DFT results

Formula & System & Theory & Remark & Nearest-neighbour Mo_ads–Si_surf distance [Å] & Shortest bond between an Mo atom of the adsorbate and an Mo atom of the surface [Å] & Nearest-neighbour O_ads–Si_surf distance [Å] & Mo–O bond length in the adsorbate [Å] \\
\hline
MoO adsorbed on Si-terminated Mo3Si(110) precovered with 14.8 Si per nm² & 1.35 nm² cell & rev-vdW-DF2 & the surface itself rearranges; an adsorbed state may be short-lived; the layer has a lower arrangement that the search missed & 2.42 & 3.22 & 1.66 & 2.00 \\